Formula & Symmetry & Functional & Remark & Result & experiment \\
\hline
trigonal Er2O2Se(0001)/scheelite CaWO4(112) interface & - & r²SCAN+rVV10 with HSE06 band edges & 4f levels left out & Ev(Er2O2Se) - Ev(CaWO4) 2.69 eV; Ec(Er2O2Se) - Ec(CaWO4) 0.0823 eV & - \\
bilayer with In2Se3-tet on top of GeS & - & r²SCAN+rVV10 & - & areal binding energy 14.9 meV/Å^2; interfacial distance 3.36 Å; interface dipole -0.0613 eV & - \\
B1 NaI(100)/rhombohedral RbLaSe2(10-14) interface & - & r²SCAN+rVV10 with HSE06 band edges & - & Ev(NaI) - Ev(RbLaSe2) -0.676 eV; Ec(NaI) - Ec(RbLaSe2) 0.922 eV & - \\
junction between Zn0.3125Cd0.6875Se and MgSe, strained to ZnTe (001) & - & HSE06 + spin-orbit coupling & - & Ec(MgSe) - Ec(Zn0.3125Cd0.6875Se) 1.09 eV; Ev(Zn0.3125Cd0.6875Se) - Ev(MgSe) 0.812 eV; calculated bandgap of Zn0.3125Cd0.6875Se 1.48 eV; calculated bandgap of MgSe 3.39 eV & - \\
trigonal ZrSe2(0001)/hexagonal MgTe(10-10) junction & - & r²SCAN+rVV10 & - & W_sep 0.197 J/m²; shortest nearest-neighbor distance across the interface 2.86 Å; interface dipole -0.480 eV & - \\
film of Sc(0001) on YF3(001) & - & r²SCAN+rVV10 & this method failed a lab check: a work of adhesion's change between two substrates & W_sep 1.21 J/m²; adhesion work (no more than twice the surface energy of the metal) 1.21 J/m²; angle of contact 101 deg & - \\
Ta2InBiY2O12 & P2/c, #13 & DFT-PBEsol & - & crystal density 7.82 g cm⁻³; energy relative to competing phases 29 meV/atom & - \\
rutile IrO2(101)/chalcopyrite CaGeN2(101) junction & - & r²SCAN+rVV10 & - & shortest nearest-neighbor distance across the interface 1.93 Å; interface dipole 2.55 eV & - \\
Cd2SeTe(001)/ZrSi2 interface & - & r²SCAN with HSE06 band edges & this method failed a lab check: a barrier's change between two contacts on one III–V crystal; this method failed a lab check: a barrier's change between two nitrides or other such compounds on Si or Ge & Schottky barrier to the conduction band 0.132 eV; Schottky barrier to the valence band 0.965 eV & - \\
film of Re(0001) on Sc2Si2O7(111) & - & r²SCAN+rVV10 & - & film–substrate separation 1.91 Å & - \\
HfO2 & P42/nmc, #137 & DFT-r2SCAN & - & formation energy from the elements -3.8 eV atom⁻¹ & HfO2 (monoclinic, P21/c): formation enthalpy = -1145 kJ/mol \\
P63mc ZnO(10-10) on Fm-3m HfO2(111) & - & r²SCAN+rVV10 with HSE06 band edges & - & Ev(ZnO) - Ev(HfO2) 0.335 eV; Ec(ZnO) - Ec(HfO2) -2.58 eV & the interface of HfO2 with ZnO: conduction band offset = 2.29 eV (HfO2's edge is the higher) \\